Calculated properties

GGA-PBEsol run on monoclinic CoNi3Fe2 (space group P2/m) finished: ⟨dNN⟩ (Fe site, 11-fold coordination) = 2.472 Å